Within r2SCAN and r2SCAN+rVV10, AgCd2AlTe4 (I-42m) is found to have an electronic dielectric constant of 7.53, an ionic contribution to the dielectric constant of 2.57, an optical refractive index of 2.74, a birefringence δ of 0.013, a R (below E_g) of 0.217 and an electronic polarizability volume of 42.4 Å³ per formula unit.

Within DFT (r2SCAN), Ba3ScRhO6 (R-3c) (evaluated at temperature T = 600 K) is found to have a frequency at 50% cumulative lattice thermal conductivity of 64 1/cm and a frequency at 90% cumulative lattice thermal conductivity of 270 1/cm.

Within DFT (r2SCAN), sodalite-type Cd4Al6O12S (remark: signs depend on the cell's orientation) is found to have a piezoelectric tensor component e14 of 0.18 C m⁻².

pyrochlore Lu2Ru2O7 was studied in DFT (r2SCAN), where its orientation-averaged linear CTE (100 K) equals 4.2 ppm/°C, its orientation-averaged linear CTE (200 K) equals 6.7 ppm/°C, its orientation-averaged linear CTE (300 K) equals 8.0 ppm/°C, its orientation-averaged linear CTE (400 K) equals 8.7 ppm/°C, its orientation-averaged linear CTE (500 K) equals 9.1 ppm/°C and its orientation-averaged linear CTE (700 K) equals 9.4 ppm/°C.